amorphous InGaZnO4 of low density (5.53 g/cm³), O atom (bonded to 2 In and 2 Zn; 3.65 Å from the defect) at an O vacancy holding two H (charge 0; as two H on metals; the missing O was bonded to 3 In and 1 Ga; nearest metals Ga at 1.9 Å, In at 2.3 Å, In at 2.4 Å, In at 2.8 Å and Zn at 3.3 Å) | r²SCAN (remark: not checked against measurements; a learned potential made the glass; includes a lasting rearrangement of the glass; with the core hole its sign may differ) | O 1s BE shift (initial state only) vs. mean O BE of the defect-free film: -0.38 eV | initial-state O 1s core-level binding energy shift relative to the same atom in the defect-free structure: -0.27 eV